Pd2Cl3F5 (Cm)
functional: PBEsol
volume per atom: 15.8 Å³/atom

Ba$_{2}$Sb$_{2}$O$_{2}$Te$_{3}$ (C2/m)
functional: r2SCAN-L
volume per atom: 29.9 Å³/atom